Within r2SCAN, SrMg$_{2}$Al$_{2}$ (I4/mmm, no. 139) (with the lattice vectors of SrMg$_{2}$In$_{2}$) is found to have a calculated band gap E$_{g}$ of 0.00 eV.
Within MACE-MPA-0 (machine-learned potential), SrMg$_{3}$La$_{2}$ (P4/mmm, no. 123) (remark: without LO-TO splitting) is found to have a top zone-centre optical mode of 194 cm-1.